Task: estimate the HSE06 result for CdCs2F12Hg3 (No. 166).
Answer: sizes of the largest moments within atomic spheres (Hg) 0.21 μB and sizes of the largest moments within atomic spheres (F) 0.14 μB

Q: What does r2SCAN give for KLaTi2O6 (C2/c)?
A: The distance to the next valence band is 0.00 eV.

Q: What does r2SCAN give for Ni3S2 (No. 63)?
A: The mean Bader basin volume (Ni) is 9.9 Å³ and the mean Bader basin volume (S) is 15.6 Å³.

Task: estimate the r²SCAN+U result for LaMoO4 (No. 15).
Answer: field gradient Vzz (La) 9.37 ×10²¹ V/m², field gradient's asymmetry (La) 0.99, quadrupole coupling size (La) 46.6 MHz, highest NQR line (La) 8.94 MHz, field gradient Vzz (Mo) 4.08 ×10²¹ V/m² and field gradient's asymmetry (Mo) 0.37

Task: estimate the r²SCAN+rVV10 result for C15H14O6 (No. 4).
Answer: nearest neighbours (C–H) 1.08 Å, nearest neighbours (C–O) 1.21 Å and nearest neighbours (C–C) 1.33 Å

Q: What does r²SCAN+U give for Bi2FeO8Pd3 (No. 2)?
A: The states at the Fermi level is 0.22 per eV per atom.

Q: What does r2SCAN give for Au2SbSe (No. 166)?
A: The field gradient Vzz (Sb) is -6.71 ×10²¹ V/m², the field gradient's asymmetry (Sb) is 0.00, the quadrupole coupling size (Sb) is 88.1 MHz, the highest NQR line (Sb) is 26.4 MHz, the field gradient Vzz (Se) is 8.25 ×10²¹ V/m² and the field gradient's asymmetry (Se) is 0.00.

Task: estimate the r2SCAN result for Al3RhRu2 (No. 123).
Answer: absorption of a small sphere in water (400 to 700 nm) 22 μm²/μm³ and absorption of a small sphere in water (700 to 1350 nm) 8.4 μm²/μm³

Task: estimate the r2SCAN result for AgOSc2Y (No. 123).
Answer: elastic constant (C11) 159 GPa, elastic constant (C12) 91.9 GPa, elastic constant (C13) 52.7 GPa, elastic constant (C33) 186 GPa, elastic constant (C44) 65.8 GPa and elastic constant (C66) 46.8 GPa

Task: estimate the r2SCAN result for Al4Co5Si (No. 123).
Answer: volume 11.1 Å³/atom

Q: What does r²SCAN+rVV10 give for In3SbTe2 (No. 71)?
A: The states at the Fermi level per eV per atom of its element (In 5s) is 0.18, the states at the Fermi level per eV per atom of its element (In 5p) is 0.14, the states at the Fermi level per eV per atom of its element (Sb 5s) is 0.024, the states at the Fermi level per eV per atom of its element (Sb 5p) is 0.23, the states at the Fermi level per eV per atom of its element (Te 5s) is 0.016 and the states at the Fermi level per eV per atom of its element (Te 5p) is 0.17.

Q: What does r2SCAN give for Ag7Au (Fm-3m) (remark: metallic, and in good metals electrons carry most of the heat)?
A: The bulk over shear modulus is 3.72, the longitudinal sound speed is 3.60 km/s, the transverse sound speed is 1.60 km/s, the mean sound speed is 1.81 km/s, the Debye temperature is 208 K and the minimum lattice thermal conductivity is 0.57 W/(m K).

Task: estimate the r²SCAN+rVV10 result for OSr2Te (No. 129).
Answer: electron mass (in the ab plane) 0.27 m_e and electron mass (along c) 1.1 m_e

Q: What does r2SCAN give for Ag4Al4Ba (No. 137)?
A: The nearest neighbours (Ag–Al) is 2.63 Å and the nearest neighbours (Ba–Ag) is 3.35 Å.

Q: What does r²SCAN+U give for BaO8TaV2 (No. 1)?
A: The electrons per atom (filled shells, Ba 5p) is 5.9, the band centre from the valence band top (filled shells, Ba 5p) is -12.97 eV, the electrons per atom (filled shells, Ta 5d) is 2.3, the band centre from the valence band top (filled shells, Ta 5d) is -6.17 eV, the electrons per atom (filled shells, V 3d) is 3.0 and the band centre from the valence band top (filled shells, V 3d) is -5.14 eV.

Q: What does r²SCAN+rVV10 give for AcBr6LiNa2 (No. 146)?
A: The hole mass (in the ab plane) is 8.5 m_e and the hole mass (along c) is 4.2 m_e.

Task: estimate the r2SCAN result for CaHfZn17 (No. 160).
Answer: interband ε2 (0.5 eV) 125, interband ε2 (0.75 eV) 78, interband ε2 (1 eV) 52, interband ε2 (1.25 eV) 34, interband ε2 (1.5 eV) 33 and interband ε2 (2 eV) 28

Task: estimate the HSE06 result for NaO7P2Ti (No. 14).
Answer: sizes of the largest moments within atomic spheres (Ti) 0.72 μB

Q: What does r2SCAN give for SrMg2MoN4 (Pmn21)?
A: The distance to the next valence band is 0.00 eV.

Task: estimate the r2SCAN result for InRu2O6 (P-3m1).
Answer: mean Bader basin volume (In) 11.9 Å³, mean Bader basin volume (Ru) 10.1 Å³ and mean Bader basin volume (O) 12.7 Å³

Q: What does r2SCAN give for Ca2CuGe (No. 11)?
A: The electrons per atom (filled shells, Cu 3d) is 9.8, the band centre from the Fermi level (filled shells, Cu 3d) is -2.99 eV, the electrons per atom (filled shells, Ge 4s) is 1.7, the band centre from the Fermi level (filled shells, Ge 4s) is -8.29 eV, the electrons per atom (filled shells, Ge 4p) is 4.2 and the band centre from the Fermi level (filled shells, Ge 4p) is -1.95 eV.

Task: estimate the r2SCAN result for Ag6ScZn8 (No. 148).
Answer: electrons per atom (filled shells, Sc 3d) 2.1, band centre from the Fermi level (filled shells, Sc 3d) -1.94 eV, electrons per atom (filled shells, Ag 4d) 9.8, band centre from the Fermi level (filled shells, Ag 4d) -5.25 eV, electrons per atom (filled shells, Zn 3d) 10 and band centre from the Fermi level (filled shells, Zn 3d) -7.76 eV

Q: What does r²SCAN+rVV10 give for Br6Cu2Hf (No. 148)?
A: The distance to the next valence band is 0.00 eV.

Q: What does r²SCAN shifted to the HSE06 gap give for BeF6KLu (No. 11)?
A: The onset of direct absorption at 1 per μm is 10.27 eV, the calculated onset above band gap is 0.46 eV, the onset of direct absorption at 10 per μm is 10.96 eV, the direct absorption at 589 nm is 0.00 per μm and the efficiency of an ideal solar cell 0.5 μm thick by direct absorption is 0.0 %.

Q: What does r²SCAN shifted to the HSE06 gap give for AgF5Ge (No. 15)?
A: The refractive index at long wavelengths is 1.47, the electronic permittivity is 2.15, the refractive index at 589 nm is 1.48, the birefringence at long wavelengths is 0.013, the birefringence at 589 nm is 0.014 and the Abbe number is 70.

Task: estimate the r2SCAN result for Ni2Pt (No. 71).
Answer: elastic constant (C44) 122 GPa, elastic constant (C55) 73.1 GPa and elastic constant (C66) 127 GPa

Task: estimate the r2SCAN result for La5Zn (No. 12).
Answer: magnetic moment 0.00 μB/atom

Task: estimate the r2SCAN result for Ge2Pd7Zr (No. 139).
Answer: absorption of a small sphere in water (400 to 700 nm) 12 μm²/μm³ and absorption of a small sphere in water (700 to 1350 nm) 3.8 μm²/μm³

Q: What does HSE06 give for Br9P2Rb3 (No. 164)?
A: The calculated band gap is 2.04 eV.

Task: estimate the r²SCAN+rVV10 result for C13H15CuN3O5 (Pc).
Answer: calculated band gap 1.83 eV

Task: estimate the r2SCAN result for Mn2P2S7 (No. 5).
Answer: largest spin moment within a sphere 4.17 μB and best other order less best altermagnet -7.8 meV per magnetic atom

Q: What does r2SCAN give for Ag15Ga4In (No. 123)?
A: The volume is 17.2 Å³/atom.